Formula & Space group & System & observed & Functional & Remark & Result \\
\hline
wurtzite AlN & - & O-Ti pair (O_N–Ti_Al) & - & r2SCAN & - & binding energy Eb (> 0 is attractive) for (O_N–Ti_Al)²⁺ from O_N⁺ + Ti_Al⁺ -0.75 eV; binding energy Eb (> 0 is attractive) for (O_N–Ti_Al)⁺ from O_N⁺ + Ti_Al⁰ 0.31 eV; binding energy Eb (> 0 is attractive) for (O_N–Ti_Al)⁰ from O_N⁺ + Ti_Al⁻ 1.19 eV; binding energy Eb (> 0 is attractive) for (O_N–Ti_Al)⁻ from O_N⁰ + Ti_Al⁻ 1.28 eV \\
In & I4/mmm & dilute Ag solute & - & r2SCAN & it replaces In & heat of solution with respect to the pure elemental solute 0.15 eV; E_sol at the solubility limit 0.35 eV; volume change -12.0 Å³ per solute atom \\
ordered Mg0.75Zn0.25O & #65 & hole trapped by its own lattice distortion & - & r2SCAN & - & self-trapping energy 0.63 eV; energy level above the valence band maximum 1.51 eV; lattice distortion energy 0.88 eV; migration barrier 0.20 eV \\
CsLiCdP2O7(210) & #26 & outermost layer a half-occupied layer of O, subsurface a half-occupied layer of Cs2Li4O4, a half-occupied layer of O and O, from the bulk band edges & - & r2SCAN & - & E_vac − E_VBM 6.90 eV \\
tetragonal CaTiO3(101) & #140 & outermost layer a half-occupied layer of CaO, subsurface O & - & r2SCAN & - & surface energy γ 1.38 J/m2 \\
Ag3HfF7 & #8 & vacant F site (Va_F), 4b (0.36 0.19 0.86), allowed μi giving the lowest defect E_form & - & r2SCAN with HSE06 band edges & further charges may be stable & formation energy for EF in the middle of the band gap 0.70 eV \\
Mg2CdTe3 & Cc & Cd vacancy & - & r2SCAN+rVV10 with HSE06 band edges & - & (-/2-) defect level above the top of the valence band 1.36 eV; (-/2-) defect level below the bottom of the conduction band 1.35 eV \\
eta-Mn3N2 & #139 & Si at infinite dilution & - & r2SCAN & it replaces Mn & E_sol at the solubility limit 2.32 eV; volume change -0.7 Å³ per solute atom \\
SmPt4In & F-43m & (110) surface, ending in half a plane of Pt over SmPt2In & - & r2SCAN & - & E_vac − EF 4.16 eV \\
Zn2OS & I-42d & interstitial O, in the growth that favours it most & - & r2SCAN with HSE06 band edges & - & formation energy for EF in the middle of the band gap 1.93 eV \\
Pb2(BO3)Br & #150 & N atom occupying an O lattice site (N_O) & - & HSE06 & - & (+/0) defect level above the top of the valence band 0.55 eV; donor ionization energy (+/0) 3.74 eV; acceptor ionization energy (0/-) 1.53 eV; (0/-) defect level below the bottom of the conduction band 2.76 eV \\
10H-SiC & #156 & As atom occupying a Si lattice site (As_Si), Wyckoff 1c, x = 2/3, y = 1/3, z = 0.7 & SiC (4H, P63mc): defect level below the conduction band = 127 meV (for As, donor, cubic site) & r2SCAN with HSE06 band edges & - & (+/0) defect level above the top of the valence band 2.84 eV; donor ionization energy (+/0) 0.06 eV \\
bulk 2H-MoS2 & - & interstitial C (C_i) diffusion, neutral charge state & - & r2SCAN & this method missed its lab check & E_mig (within the (0 0 1) plane) 2.16 eV \\
SrAs & #189 & S atom occupying an As lattice site (S_As), 4h site at (1/3, 2/3, 0.21), under growth conditions most favorable to the defect & - & r2SCAN+rVV10 with HSE06 band edges & further charges may be stable & formation energy for EF in the middle of the band gap 0.87 eV \\
Sr2ZnF6 & Cmce & (011) surface, ending in ZnF2 (out of Zn2F6) over half a plane of Sr, 3 F, half a plane of Sr and Zn2F6, from the bulk band edges & - & r2SCAN & - & electron affinity 1.13 eV \\
monoclinic LaS2(100) & - & outermost layer S, subsurface La, from the bulk band edges & - & r2SCAN & - & E_vac − E_VBM 5.64 eV \\
Pb4Bi2Po2S5 & #166 & - & - & r2SCAN+rVV10 & - & exfoliation energy normalised by in-plane area 21.7 meV/Å²; per-atom exfoliation energy 26 meV per atom; IE (monolayer) 4.90 eV \\
Si-I & - & vacancy-F pair (Va_Si–F_i) & - & HSE06 & - & binding energy Eb (> 0 is attractive) for Fermi level at the valence band maximum 1.98 eV; binding energy Eb (> 0 is attractive) for Fermi level in the middle of the gap 2.42 eV; binding energy Eb (> 0 is attractive) for neutral defects 2.99 eV \\
ordered Mg0.25Zn0.75O & #8 & vacant Zn site (Va_Zn), Wyckoff site 2a, x = 0.5, y = 0, z = 0.49 & - & r2SCAN with HSE06 band edges & further charges may be stable & (-/2-) defect level above the top of the valence band 1.82 eV; (-/2-) defect level below the bottom of the conduction band 1.25 eV \\
Sc8As4S3(010) & #12 & outermost layer Sc4As2S2, subsurface Sc4As2S and, on the other side, outermost layer Sc4As2S, subsurface Sc4As2S2 & - & r2SCAN & - & surface energy γ̄ (mean of top and bottom surfaces) 0.69 J/m2; half the trace of the mean surface stress tensor (tensile positive) 1.7 N/m \\
In6TeO12(0001) & #148 & outermost layer 3 O, subsurface 3 O and 3 In, from the bulk band edges & - & r2SCAN & - & E_vac − E_VBM 7.39 eV \\
Be2C & Fm-3m & interstitial H, in the growth that favours it most & - & r2SCAN with HSE06 band edges & - & ΔEf(q = +1) with the Fermi energy at the VBM 2.16 eV; ΔEf(q = -1) with the Fermi energy at the VBM 5.18 eV \\
UIrGa5(100) & #123 & outermost layer 3 Ga, subsurface UIrGa2 and, on the other side, outermost layer UIrGa2, subsurface 3 Ga & - & r2SCAN & - & surface energy γ̄ (mean of top and bottom surfaces) 1.43 J/m2; half the trace of the mean surface stress tensor (tensile positive) 1.2 N/m \\
PbFCl-type BaClF(101) & - & outermost layer Cl, subsurface F & - & r2SCAN & - & surface energy γ 0.42 J/m2 \\